Computed values

| Formula | Symmetry | Case | Functional | Remark | Result | expt. |
|---|---|---|---|---|---|---|
| W2Zr | Fd-3m | - | PBEsol | - | mean density of states in a window of roughly ±0.4 eV centred on E_F 0.490 states/eV per atom | - |
| ordered Sn0.5Ge0.5O2(100) slab | P-42_1m | 6.9 Å film | PBEsol | - | electron affinity χ 6.23 eV | - |
| Hf2GeSiO8 | I-4 | neutral O vacancy (next to 1 Ge), 24-atom cell, from the pure elements | SevenNet-0+D3(BJ) (machine-learned potential) | - | ΔE_f 4.31 eV | - |
| Ag12Sn3Sb | Pmm2 | Mg substituting for Ag (site 3 of 8), 4.17% Mg | LDA | - | mean density of states in a window of roughly ±0.4 eV centred on E_F 0.245 states/eV per atom | - |
| Ba2Cu3LuO6 | P4/mmm | - | r²SCAN | doubtful | mean density of states in a window of roughly ±0.4 eV centred on E_F 0.329 states/eV per atom | - |
| ordered AlP0.5As0.5 | Cm | cadmium on the aluminum site (site 5 of 6), 5.56% Cd | r²SCAN | - | unit cell dimension a 17.29 Å; lattice constant b 3.929 Å; lattice constant c 7.940 Å; average bond length at the dopant site (4 nearest neighbors) 2.577 Å; atomic volume change ΔΩ/Ω_0 1.089 % | - |
| Ti3TaSi8 | Cm | neutral C interstitial, 24-atom cell | revPBE | - | mean density of states in a window of roughly ±0.4 eV centred on E_F 0.382 states/eV per atom | - |
| alpha-cristobalite silicon dioxide(001) slab | - | 7.0 Å film | PBEsol | - | valence band maximum below the vacuum level 8.08 eV | SiO2 (amorphous): ionisation energy = 9.4 eV |
| LiSbTe2 | R-3m | - | PBEsol | - | unit cell dimension a 4.274 Å; lattice constant c 20.76 Å; D_calc 5.825 g/cm3; mean nearest-neighbour distance 2.994 Å; minimum interatomic distance 2.973 Å | - |
| rock salt zirconium mononitride(110) slab | - | 6.4 Å film | PBEsol | - | mean nearest-neighbour distance 2.167 Å; film thickness measured between the outermost atomic centers 4.668 Å; minimum interatomic distance 2.146 Å | - |
| ordered GaSe0.75S0.25 | - | 2D sheet | HSE06@PBE | - | calculated widest band gap in the vicinity of the Fermi level 2.900 eV; calculated highest occupied to lowest unoccupied eigenvalue gap 2.900 eV | - |
| CdMgTe3Zn | P6_3mc | - | LDA | - | conduction-band effective mass 0.09 m0 | - |
| ordered Sn0.25Si0.75O2 | Cmmm | neutral oxygen vacancy (next to 3 Si), 24-atom cell, from the pure elements | r²SCAN | doubtful: it includes the strain energy of another functional's geometry | ΔE_f 6.63 eV | - |
| AgCrTe2 | R3m | neutral C interstitial, 28-atom cell, from the pure elements | PBE | - | ΔE_f 2.86 eV | - |
| dhcp Co | P63/mmc | (0001) surface, 13.9 Å film | LDA | doubtful: it includes the strain energy of another functional's geometry | specific surface energy 2.68 J m⁻² | Co (phase not stated): mean surface energy = 2.282 J/m² (high temperature, printed temperature unit doubtful) |
| orthorhombic lanthanum scandium oxide | Pnma | - | LDA | doubtful: it includes the strain energy of another functional's geometry | formation enthalpy -3.87 eV/atom | - |
| C5Hf2Ta3 | I4/mmm | oxygen on the carbon site (next to 6 Ta), 20% O | LAK | - | mean density of states in a window of roughly ±0.4 eV centred on E_F 0.380 states/eV per atom | - |
| AgAlO12Sb4 | P2/m | - | PBEsol | - | formation enthalpy -1.48 eV/atom | - |
| CsCl-type AgSc | - | - | PBEsol | - | mean density of states in a window of roughly ±0.2 eV centred on E_F 0.833 states/eV per atom; average Fermi velocity 4.472 10⁵ m/s | - |
| LaNbO8ScTa | I-4 | - | SevenNet-l3i5+D3(BJ) (machine-learned potential) | - | formation enthalpy -3.11 eV/atom | - |
| ZrTi2N2O | I4mm | (110) surface, 4.4 Å film | PBEsol | - | calculated band gap E_g 0.00 eV | - |
| FeGaMo(100) slab | I4mm | 7.1 Å film | LDA | doubtful: it includes the strain energy of another functional's geometry | specific surface energy 3.11 J m⁻² | - |
| Li2SiO3 (dilithium metasilicate) | Cmc2_1 | - | HSE06@PBE | - | calculated band gap E_g 7.17 eV | - |
| CN3NbTi3(010) slab | Cm | 7.5 Å film | PBEsol | - | mean nearest-neighbour distance 2.029 Å; film thickness measured between the outermost atomic centers 6.124 Å; minimum interatomic distance 1.959 Å | - |